Simulation summary

- SrCa2SiO5 [R3m]: r2SCAN ρ 3.54 g/cc, energy above the convex hull of competing phases 68 meV/atom, E_coh 5.98 eV/atom
- 2H-AuAlO2 [P63/mmc], (21-30) surface: r2SCAN surface energy γ 1.32 J/m2
- C₆Mo₇N₂Nb₂O₂ [P-3m1]: r2SCAN total magnetic moment per atom 0.00 Bohr magnetons per atom
- Ba₂Pd [P-3m1]: r2SCAN total magnetic moment per atom 0.00 Bohr magnetons per atom
- Ca7Mg2N6 [C2/m], (100) surface: r²SCAN+U surface energy γ 0.88 J/m2
- Ca₂NaTe₄Y [P2/m]: HSE06 theoretical min. direct gap 1.46 eV, theoretical band gap in the presence of spin-orbit coupling 1.17 eV
- Al₂Fe₃Ti₃ [R-3m]: r2SCAN mean atomic volume 14.4 A^3/atom
- CaHf₂Ru₄Ti [R-3m]: r2SCAN modulus of elasticity in shear 81 GPa, elastic modulus (E) 208 GPa
- Ga2Cr7Te16 [R-3m]: r²SCAN+rVV10 ρ 6.22 g/cc, E_coh 3.21 eV/atom, DOS at E_F 0.214 per eV per atom
- Fe₃Pd(331) surface [Fm-3m]: r2SCAN work function 4.32 eV
- FePt₂V [Pmmn]: r2SCAN mean atomic volume 14.1 A^3/atom
- Bi₂Cd₃F₁₀O [R-3m]: r²SCAN+rVV10 ρ 7.26 g/cc, energy above the convex hull of competing phases 67 meV/atom, E_coh 3.71 eV/atom